Within r2SCAN+rVV10, Sc4SnSe3 (I4/mmm) is found to have a shear modulus of 50 GPa and an E of 126 GPa.